{"compound": "CaPdAgGa", "space_group": "R3m", "method": "PET-OMAD-S (machine-learned potential)", "lowest optical-branch frequency at the BZ center (negative for an imaginary mode) [cm^-1]": 77.11}
{"compound": "anti-NiAs-type niobium mononitride", "system": "uniaxial strain ∥ [0001]: -1.6%", "method": "LDA", "lowest optical-branch frequency at the BZ center (negative for an imaginary mode) [cm^-1]": 181.6}
{"compound": "AgInSTe", "space_group": "I2_12_12_1", "method": "MACE-MPA-0+D3(BJ) (machine-learned potential)", "lowest optical-branch frequency at the BZ center (negative for an imaginary mode) [cm^-1]": 19.19}
{"compound": "bismuth oxide iodide", "space_group": "C2/m", "method": "r2SCAN+D4", "remark": "doubtful: it includes the strain energy of another functional's geometry", "heat of formation [eV/atom]": -1.10}
{"compound": "VWS2Te2", "space_group": "P3m1", "method": "r2SCAN+rVV10", "density of states N(E) averaged over approximately EF ± 0.2 eV [states/eV per atom]": 0.170, "spin polarization around the Fermi energy [%]": 19.20, "maximum spin magnetic moment on a single atom [μB]": 1.021}
{"compound": "V2GaC", "space_group": "R3m", "method": "PBEsol", "density of states N(E) averaged over approximately EF ± 0.2 eV [states/eV per atom]": 0.518, "mean Fermi speed [10⁵ m/s]": 3.263, "Hill shear modulus [GPa]": 136.5, "polycrystalline Young's modulus (Hill) [GPa]": 330.2, "single-crystal elastic constant C11 [GPa]": 367.1, "single-crystal elastic constant C12 [GPa]": 82.86}
{"compound": "CuGaCl4", "space_group": "I-4", "method": "PBEsol", "single-crystal elastic constant C33 [GPa]": 20.67, "single-crystal elastic constant C44 [GPa]": 9.87, "vL (polycrystal) [km/s]": 2.251, "polycrystalline shear wave velocity [km/s]": 1.417, "θD from elastic constants [K]": 158.4}
{"compound": "ZrAu", "space_group": "P4/nmm", "method": "r2SCAN", "heat of formation [eV/atom]": -0.61}
{"compound": "HfNb2Mo3", "space_group": "P4/mmm", "method": "HSE06", "calculated band gap [eV]": 0.00}
{"compound": "LaTiPt2Ga", "space_group": "I-4m2", "method": "MS-PBEl", "density of states N(E) averaged over approximately EF ± 0.2 eV [states/eV per atom]": 0.861}
{"compound": "YAlGe", "space_group": "P-6m2", "method": "GAM", "remark": "doubtful: it relaxed to a cell whose proportions differ from the given one's by over 8%", "heat of formation [eV/atom]": -0.28}
{"compound": "CrMn2Ni", "space_group": "Fm-3m", "system": "(001) in-plane biaxial strain of +3.6%", "method": "PBEsol+SOC", "remark": "doubtful", "density of states N(E) averaged over approximately EF ± 0.2 eV [states/eV per atom]": 1.072, "maximum spin magnetic moment on a single atom [μB]": 2.568, "maximum absolute site-resolved orbital moment m_orb [μB]": 0.043}
{"compound": "BaLu3", "space_group": "P4/mmm", "system": "in the unit cell of BaLa3", "method": "LAK", "density of states N(E) averaged over approximately EF ± 0.2 eV [states/eV per atom]": 1.918, "mean Fermi speed [10⁵ m/s]": 1.704}
{"compound": "Hf4CoMg", "space_group": "P4/mmm", "method": "PET-OMat-S (machine-learned potential)", "maximum zone-centre vibrational frequency of the computational cell [cm^-1]": 228.1}
{"compound": "CaNi2AgZn2", "space_group": "P-3m1", "system": "in the unit cell of CaAu2AgZn2", "method": "PBEsol", "remark": "without LO-TO splitting", "highest Γ-point phonon frequency [cm^-1]": 196}
{"compound": "spinel CdIn2O4", "space_group": "Fd-3m", "system": "+1% biaxial strain in the (110) plane", "method": "HSE03", "calculated lowest direct bandgap [eV]": 2.312}
{"compound": "LiNbO3-type magnesium metatitanate", "space_group": "R3c", "method": "MACE-MPA-0 (machine-learned potential)", "Hill shear modulus [GPa]": 75.82, "polycrystalline Young's modulus (Hill) [GPa]": 195.6, "single-crystal elastic constant C11 [GPa]": 296.8, "single-crystal elastic constant C12 [GPa]": 116.6, "single-crystal elastic constant C13 [GPa]": 83.88, "single-crystal elastic constant C33 [GPa]": 245.8}
{"compound": "ordered VW0.5Mo0.5", "space_group": "Fm-3m", "system": "at 6 GPa", "method": "PBEsol", "average volume per atom [A^3/atom]": 13.8}
{"compound": "PbSc2S4", "space_group": "R-3m", "method": "r2SCAN+rVV10+SOC", "average electron effective mass [m0]": 2.03}
{"compound": "Mo3IrCuAl3", "space_group": "P3m1", "method": "PBEsol", "lowest optical-branch frequency at the BZ center (negative for an imaginary mode) [cm^-1]": 89.26, "300 K lattice-scattering resistivity in the basal plane [μΩ-cm]": 118.4, "c-axis ρe-ph at room temperature [μΩ-cm]": 25.09, "electron-phonon mass enhancement parameter λ": 0.355, "electron mean free path at room temperature [nm]": 4.816}
{"compound": "CaCdSe2", "space_group": "R-3m", "method": "AM05", "compression modulus [GPa]": 59}
{"compound": "HgZnSn2Sb4", "space_group": "I-4", "system": "+3% shear strain between [110] and [001]", "method": "r2SCAN", "lowest optical-branch frequency at the BZ center (negative for an imaginary mode) [cm^-1]": 33.13}
{"compound": "tungsten diboride", "space_group": "R-3m", "method": "RPA@r2SCAN", "heat of formation [eV/atom]": -0.32}
{"compound": "aluminum nitride", "space_group": "R3m", "experiment": "AlN (P63mc): density 3.2 g/cm³ (theoretical density)", "method": "r2SCAN", "calculated density [g/cm³]": 3.265, "average nearest-neighbor distance ⟨dNN⟩ [angstrom]": 1.890, "a-axis lattice constant [angstrom]": 3.096, "unit cell dimension c [angstrom]": 37.68, "shortest distance between aluminum and a neighbouring atom [angstrom]": 1.889}